Calculated properties

K2PtS2 (Immm), +3% biaxial strain in the (010) plane | r2SCAN meta-GGA (remark: without LO-TO splitting) | highest phonon wavenumber at q = 0 (without LO–TO splitting): 344 cm^-1
hexagonal Mo$_2$Ga$_2$C (P6$_3$/mmc) | GGA-PBEsol (remark: without LO-TO splitting) | highest phonon wavenumber at q = 0 (without LO–TO splitting): 649 cm^-1
rhombohedral La$_2$OCl (R-3m) | MACE-MPA-0 (machine-learned potential) (remark: without LO-TO splitting) | highest phonon wavenumber at q = 0 (without LO–TO splitting): 272 cm^-1
tetragonal W$_4$Cu (I4/m) | PET-OMAD-S (machine-learned potential) (remark: without LO-TO splitting) | highest phonon wavenumber at q = 0 (without LO–TO splitting): 193 cm^-1